First-principles data

Au8Rh (#139), under uniaxial strain of +1.5% in the [001] direction | r2SCAN meta-GGA | mean density of states in a window of roughly ±0.2 eV centred on EF 0.446 states/eV per atom | strain energy 0.182 meV per atom | stress along the uniaxial loading direction (positive for tension) 0.627 GPa
Ru2PtGa3 (P4/mmm) | HSE06 hybrid DFT | mean density of states in a window of roughly ±0.2 eV centred on EF 0.218 states/eV per atom
Bi3Zn4K (#123) | DFT (PBEsol) | mean density of states in a window of roughly ±0.2 eV centred on EF 0.189 states/eV per atom
Cu3NbTi3 (#160) | r2SCAN meta-GGA | mean density of states in a window of roughly ±0.2 eV centred on EF 1.000 states/eV per atom
InCoSc3 (#194) | SCAN | mean density of states in a window of roughly ±0.2 eV centred on EF 0.887 states/eV per atom
Ti3SbO2 (P-3m1), at 12 GPa | SOGGA11 | mean density of states in a window of roughly ±0.2 eV centred on EF 0.841 states/eV per atom
ordered Hf1.5Ti0.5Fe (#38), at the lattice parameters of Hf3TiRu2 | DFT (PBEsol) | mean density of states in a window of roughly ±0.2 eV centred on EF 1.318 states/eV per atom | spin polarisation in the vicinity of the Fermi level -4.42 % | maximum spin magnetic moment on a single atom 0.609 μB
Ge2SiC (#166) | rev-vdW-DF2 | mean density of states in a window of roughly ±0.2 eV centred on EF 0.234 states/eV per atom
NiCuAl (Imma), at 6 GPa | r2SCAN meta-GGA | mean density of states in a window of roughly ±0.2 eV centred on EF 0.469 states/eV per atom
MoNbS4 (#160), [11-20], [1-100] shear strain component = +3% | r2SCAN meta-GGA | mean density of states in a window of roughly ±0.2 eV centred on EF 0.436 states/eV per atom
CaIrO3 (P6322), at 4 GPa | r²SCAN+SOC | mean density of states in a window of roughly ±0.2 eV centred on EF 0.341 states/eV per atom
Mo2Hf3C2N3 (#160), under 5 GPa pressure | AM05 | mean density of states in a window of roughly ±0.2 eV centred on EF 0.380 states/eV per atom